When a Zn atom (neighbours O at 1.94, 1.95 and 2.02 Å; H at 1.66 Å; nearest metal Zn at 2.93 Å; 1.66 Å from the defect) at an O vacancy holding two H (charge 0; as two H on metals; the missing O was bonded to 3 In and 1 Zn; nearest metals In at 2.1 Å, In at 2.3 Å, Zn at 2.3 Å, In at 2.4 Å and Zn at 2.9 Å) in am-InGaZnO4 is calculated with HSE06 on r2SCAN geometries (remark: such values missed their lab check; a learned potential made the glass; includes a lasting rearrangement of the glass), the ⁶⁷Zn quadrupolar coupling constant C_Q is -16.3 MHz and the asymmetry η_Q of the quadrupole coupling tensor is 0.82.